| compound | system | theory | remark | result |
|---|---|---|---|---|
| gaseous ScF | name: scandium monofluoride | binary-encounter-Bethe (BEB) theory on G0W0 levels//ωB97X-D3(BJ) | not checked against measurements; spin-contaminated | electron-impact ionization rate coefficient (Maxwellian electrons, kT = 2 eV) 1.3e-15 m³/s; electron-impact ionization rate coefficient (Maxwellian electrons, kT = 3 eV) 5.4e-15 m³/s; electron-impact ionization rate coefficient (Maxwellian electrons, kT = 5 eV) 1.9e-14 m³/s; electron-impact ionization rate coefficient (Maxwellian electrons, kT = 10 eV) 6.2e-14 m³/s |
| gaseous BHMeCl | name: chloro(methyl)borane | binary-encounter-Bethe (BEB) theory on G0W0 levels//ωB97X-D3(BJ) | not checked against measurements | electron-impact ionization rate coefficient (Maxwellian electrons, kT = 2 eV) 1.2e-16 m³/s; electron-impact ionization rate coefficient (Maxwellian electrons, kT = 3 eV) 1.3e-15 m³/s; electron-impact ionization rate coefficient (Maxwellian electrons, kT = 5 eV) 1e-14 m³/s; electron-impact ionization rate coefficient (Maxwellian electrons, kT = 10 eV) 5.9e-14 m³/s |
| gaseous RuI2(CO) | name: carbonyldiiodoruthenium | binary-encounter-Bethe (BEB) theory on G0W0 levels//ωB97X-D3(BJ) | not checked against measurements | electron-impact ionization rate coefficient (Maxwellian electrons, kT = 2 eV) 1e-15 m³/s; electron-impact ionization rate coefficient (Maxwellian electrons, kT = 3 eV) 7.2e-15 m³/s; electron-impact ionization rate coefficient (Maxwellian electrons, kT = 5 eV) 3.9e-14 m³/s; electron-impact ionization rate coefficient (Maxwellian electrons, kT = 10 eV) 1.7e-13 m³/s |
| gaseous CoBr2 | name: cobalt dibromide | binary-encounter-Bethe (BEB) theory on Hartree-Fock orbitals with an ωB97M-V threshold | not checked against measurements | electron-impact ionization rate coefficient (Maxwellian electrons, kT = 2 eV) 2.6e-16 m³/s |
| gaseous TeMe(OSiMe3) | name: methyl(trimethylsiloxo)tellurium | binary-encounter-Bethe (BEB) theory on G0W0 levels//ωB97X-D3(BJ) | not checked against measurements | electron-impact ionization rate coefficient (Maxwellian electrons, kT = 2 eV) 1.1e-15 m³/s; electron-impact ionization rate coefficient (Maxwellian electrons, kT = 3 eV) 6.7e-15 m³/s; electron-impact ionization rate coefficient (Maxwellian electrons, kT = 5 eV) 3.8e-14 m³/s; electron-impact ionization rate coefficient (Maxwellian electrons, kT = 10 eV) 1.8e-13 m³/s |
| gaseous HfH(NMe2)3 | name: tris(dimethylamido)hydridohafnium | binary-encounter-Bethe (BEB) theory on G0W0 levels//ωB97X-D3(BJ) | not checked against measurements | electron-impact ionization rate coefficient (Maxwellian electrons, kT = 2 eV) 1.3e-15 m³/s; electron-impact ionization rate coefficient (Maxwellian electrons, kT = 3 eV) 8.7e-15 m³/s; electron-impact ionization rate coefficient (Maxwellian electrons, kT = 5 eV) 4.9e-14 m³/s; electron-impact ionization rate coefficient (Maxwellian electrons, kT = 10 eV) 2.3e-13 m³/s |
| gaseous AlCl2(PH3) | name: dichloro(phosphine)aluminium | binary-encounter-Bethe (BEB) theory on G0W0 levels//ωB97X-D3(BJ) | not checked against measurements | electron-impact ionization rate coefficient (Maxwellian electrons, kT = 2 eV) 7.3e-16 m³/s; electron-impact ionization rate coefficient (Maxwellian electrons, kT = 3 eV) 4.8e-15 m³/s; electron-impact ionization rate coefficient (Maxwellian electrons, kT = 5 eV) 2.7e-14 m³/s; electron-impact ionization rate coefficient (Maxwellian electrons, kT = 10 eV) 1.2e-13 m³/s |
| gaseous RhCp(CO)(N2) | name: carbonyl(cyclopentadienyl)(dinitrogen)rhodium | binary-encounter-Bethe (BEB) theory on G0W0 levels//ωB97X-D3(BJ) | not checked against measurements | electron-impact ionization rate coefficient (Maxwellian electrons, kT = 2 eV) 1.4e-15 m³/s; electron-impact ionization rate coefficient (Maxwellian electrons, kT = 3 eV) 7.7e-15 m³/s; electron-impact ionization rate coefficient (Maxwellian electrons, kT = 5 eV) 3.9e-14 m³/s; electron-impact ionization rate coefficient (Maxwellian electrons, kT = 10 eV) 1.8e-13 m³/s |
| gaseous InMeBr | name: bromo(methyl)indium | binary-encounter-Bethe (BEB) theory on G0W0 levels//ωB97X-D3(BJ) | not checked against measurements | electron-impact ionization rate coefficient (Maxwellian electrons, kT = 2 eV) 6.8e-16 m³/s; electron-impact ionization rate coefficient (Maxwellian electrons, kT = 3 eV) 4.4e-15 m³/s; electron-impact ionization rate coefficient (Maxwellian electrons, kT = 5 eV) 2.4e-14 m³/s; electron-impact ionization rate coefficient (Maxwellian electrons, kT = 10 eV) 1e-13 m³/s |
| gaseous Hf(NMe2)3(OH) | name: tris(dimethylamido)(hydroxo)hafnium | binary-encounter-Bethe (BEB) theory on Hartree-Fock orbitals with an ωB97M-V threshold | not checked against measurements | electron-impact ionization rate coefficient (Maxwellian electrons, kT = 2 eV) 1.2e-15 m³/s; electron-impact ionization rate coefficient (Maxwellian electrons, kT = 3 eV) 7.6e-15 m³/s |
| gaseous SiBrI3 | name: bromotriiodosilane | binary-encounter-Bethe (BEB) theory on G0W0 levels//ωB97X-D3(BJ) | not checked against measurements | electron-impact ionization rate coefficient (Maxwellian electrons, kT = 2 eV) 1.1e-15 m³/s; electron-impact ionization rate coefficient (Maxwellian electrons, kT = 3 eV) 8.2e-15 m³/s; electron-impact ionization rate coefficient (Maxwellian electrons, kT = 5 eV) 4.7e-14 m³/s; electron-impact ionization rate coefficient (Maxwellian electrons, kT = 10 eV) 2.1e-13 m³/s |
| gaseous Ge(dmae)2 | name: bis(2-dimethylaminoethoxo)germanium | binary-encounter-Bethe (BEB) theory on G0W0 levels//ωB97X-D3(BJ) | not checked against measurements | electron-impact ionization rate coefficient (Maxwellian electrons, kT = 2 eV) 1.4e-15 m³/s; electron-impact ionization rate coefficient (Maxwellian electrons, kT = 3 eV) 9.3e-15 m³/s; electron-impact ionization rate coefficient (Maxwellian electrons, kT = 5 eV) 5.3e-14 m³/s; electron-impact ionization rate coefficient (Maxwellian electrons, kT = 10 eV) 2.6e-13 m³/s |
| gaseous PdBr2 | name: palladium dibromide | binary-encounter-Bethe (BEB) theory on G0W0 levels//ωB97X-D3(BJ) | not checked against measurements | electron-impact ionization rate coefficient (Maxwellian electrons, kT = 2 eV) 5.6e-16 m³/s; electron-impact ionization rate coefficient (Maxwellian electrons, kT = 3 eV) 4.3e-15 m³/s; electron-impact ionization rate coefficient (Maxwellian electrons, kT = 5 eV) 2.5e-14 m³/s; electron-impact ionization rate coefficient (Maxwellian electrons, kT = 10 eV) 1.2e-13 m³/s |
| gaseous TaOI2 | name: diiodooxotantalum | binary-encounter-Bethe (BEB) theory on G0W0 levels//ωB97X-D3(BJ) | not checked against measurements | electron-impact ionization rate coefficient (Maxwellian electrons, kT = 2 eV) 7e-16 m³/s; electron-impact ionization rate coefficient (Maxwellian electrons, kT = 3 eV) 5.4e-15 m³/s; electron-impact ionization rate coefficient (Maxwellian electrons, kT = 5 eV) 3.1e-14 m³/s; electron-impact ionization rate coefficient (Maxwellian electrons, kT = 10 eV) 1.4e-13 m³/s |
| gaseous IrBr(CO)3 | name: bromotricarbonyliridium | binary-encounter-Bethe (BEB) theory on G0W0 levels//ωB97X-D3(BJ) | not checked against measurements | electron-impact ionization rate coefficient (Maxwellian electrons, kT = 2 eV) 7.4e-16 m³/s; electron-impact ionization rate coefficient (Maxwellian electrons, kT = 3 eV) 5.2e-15 m³/s; electron-impact ionization rate coefficient (Maxwellian electrons, kT = 5 eV) 2.9e-14 m³/s; electron-impact ionization rate coefficient (Maxwellian electrons, kT = 10 eV) 1.4e-13 m³/s |
| gaseous SeHF | name: fluorohydridoselenium | binary-encounter-Bethe (BEB) theory on G0W0 levels//ωB97X-D3(BJ) | not checked against measurements | electron-impact ionization rate coefficient (Maxwellian electrons, kT = 2 eV) 1.6e-16 m³/s; electron-impact ionization rate coefficient (Maxwellian electrons, kT = 3 eV) 1.2e-15 m³/s; electron-impact ionization rate coefficient (Maxwellian electrons, kT = 5 eV) 7.4e-15 m³/s; electron-impact ionization rate coefficient (Maxwellian electrons, kT = 10 eV) 3.7e-14 m³/s |
| gaseous MnF4 | name: manganese tetrafluoride | binary-encounter-Bethe (BEB) theory on G0W0 levels//ωB97X-D3(BJ) | not checked against measurements | electron-impact ionization rate coefficient (Maxwellian electrons, kT = 2 eV) 1.9e-17 m³/s; electron-impact ionization rate coefficient (Maxwellian electrons, kT = 3 eV) 3.3e-16 m³/s; electron-impact ionization rate coefficient (Maxwellian electrons, kT = 5 eV) 3.9e-15 m³/s; electron-impact ionization rate coefficient (Maxwellian electrons, kT = 10 eV) 3.2e-14 m³/s |
| gaseous Si(NHtBu) | name: (tert-butylamido)silicon | binary-encounter-Bethe (BEB) theory on G0W0 levels//ωB97X-D3(BJ) | not checked against measurements | electron-impact ionization rate coefficient (Maxwellian electrons, kT = 2 eV) 1.3e-15 m³/s; electron-impact ionization rate coefficient (Maxwellian electrons, kT = 3 eV) 6.7e-15 m³/s; electron-impact ionization rate coefficient (Maxwellian electrons, kT = 5 eV) 3.2e-14 m³/s; electron-impact ionization rate coefficient (Maxwellian electrons, kT = 10 eV) 1.4e-13 m³/s |
| gaseous MoCl5(NiPr2) | name: pentachloro(diisopropylamido)molybdenum | binary-encounter-Bethe (BEB) theory on G0W0 levels//ωB97X-D3(BJ) | not checked against measurements; spin-contaminated | electron-impact ionization rate coefficient (Maxwellian electrons, kT = 2 eV) 9.3e-16 m³/s; electron-impact ionization rate coefficient (Maxwellian electrons, kT = 3 eV) 8.3e-15 m³/s; electron-impact ionization rate coefficient (Maxwellian electrons, kT = 5 eV) 5.7e-14 m³/s; electron-impact ionization rate coefficient (Maxwellian electrons, kT = 10 eV) 3e-13 m³/s |